First-principles data

potarite (PdHg) (P4/mmm, No. 123), (110)-oriented surface, t_film = 12.7 Å / DFT (LDA) / surface energy γ: 1.20 J/m^2
CsCl-type ruthenium monosilicide(110) slab, t_film = 12.3 Å / DFT (LDA) / surface energy γ: 1.97 J/m^2
niobium monocarbide(0001) slab (P6₃/mmc, No. 194), t_film = 6.7 Å / revPBE (remark: doubtful: it includes the strain energy of another functional's geometry) / surface energy γ: 1.47 J/m^2; vs lab value: NbC (Fm-3m): mean surface energy 2.35 J/m²
PtCuAl₃(11-20) slab (P3m1, No. 156), t_film = 8.5 Å / PET-MAD-S 1.6 (machine-learned potential) / surface energy γ: 1.42 J/m^2
B20 manganese monosilicide(001) slab, t_film = 4.5 Å / DFT-r2SCAN (remark: doubtful: it includes the strain energy of another functional's geometry) / surface energy γ: 1.73 J/m^2
titanium dioxide(001) slab (Pnma, No. 62), t_film = 9.0 Å / Buckingham (force field) / surface energy γ: 0.74 J/m^2; vs lab value: TiO2 (rutile, P42/mnm): mean surface energy 2.2 J/m² (anhydrous surface)
ScTaFe₂(110) slab (Fm-3m, No. 225), t_film = 6.4 Å / DFT-r2SCAN (remark: doubtful: it includes the strain energy of another functional's geometry) / surface energy γ: 2.64 J/m^2
HfTiN2 (P4/mmm), (110) surface, 4.4 Å film / DFT-PBE / surface energy γ: 1.37 J/m^2
RuNiGe₂(100) slab (P2₁, No. 4), t_film = 4.8 Å / PET-OMat-S (machine-learned potential) / surface energy γ: 1.32 J/m^2
ordered AgCl₀.₅Br₀.₅(11-20) slab (R-3m, No. 166), t_film = 3.9 Å / DFT-PBEsol / surface energy γ: 0.26 J/m^2
NbVP₂(010) slab (Imm2, No. 44), t_film = 9.9 Å / DFT-PBE / surface energy γ: 2.60 J/m^2
Na₄PdPtAs₄(100) slab (C2/m, No. 12), t_film = 13.6 Å / MACE-MPA-0 (machine-learned potential) / surface energy γ: 0.27 J/m^2
C40 NbSi2 (P6222), (0001) surface, 10.9 Å film / DFT-PBEsol / surface energy γ: 2.53 J/m^2
chalcopyrite silver thiogallate(110) slab, t_film = 6.0 Å / DFT-PBE (remark: doubtful: it includes the strain energy of another functional's geometry) / surface energy γ: 0.34 J/m^2
Ba₃Al₃SiGe₂(10-10) slab (R32, No. 155), t_film = 8.7 Å / DFT-PBE / surface energy γ: 0.73 J/m^2
zinc-blende GaSb (F-43m), (110) surface, 8.6 Å film / PET-OMat-S (machine-learned potential) / surface energy γ: 0.45 J/m^2